Simulation summary

At the r2SCAN meta-GGA level, InGa3NAs3 in Pm shows a volume of 20.6 Å³ per atom.
At the r2SCAN meta-GGA level, ordered Na0.5Li1.5SnO3 in P1, #1 shows a highest zone-centre vibration of the computed cell of 694.2 cm⁻¹.
At the DD-r2SCANH level, BeCd2Se3 in Cc shows a calculated smallest direct gap of 2.673 eV.
According to r2SCAN meta-GGA, TiZr2V in F-43m, #216 (on the lattice of TiNb2V) has a density of states within about 0.2 eV of the Fermi level of 1.637 states/eV per atom, a mean Fermi velocity of 3.358 10⁵ m/s, a Drude plasma energy (mean over directions) of 5.992 eV and a resistivity times mean free path, ρλ (mean over directions) of 5.719 10⁻¹⁶ Ω m².
At the WC level, KNa2AuO2 in Pnnm, #58 (remark: without LO-TO splitting) shows a top optical phonon of 597 cm⁻¹.
According to HSEsol, 1T-NbS2 has a density of states within about 0.4 eV of the Fermi level of 0.437 states/eV per atom.
At the DFT (PBEsol) level, ordered Al2CS0.5Se0.5 in I-4, #82 shows an energy of formation of -0.49 eV per atom.
According to DFT (PBEsol), Ge3Se4O2 in P1, #1 has a volume of 22.5 Å³ per atom.